formula  space group  case  method  min. optical phonon freq. at Γ (imag. as negative) [1/cm]
HfReSn2S8  C2/m  -  r²SCAN  22.22
ZnRh2In  Fm-3m  on the lattice of LiRh2In  r²SCAN  175.9
MgAg2Sn  P4/mmm  -  SevenNet-l3i5 (machine-learned potential)  36.57
Sc3C2  R-3m  on the lattice of Sc3N2  HSE06  149.5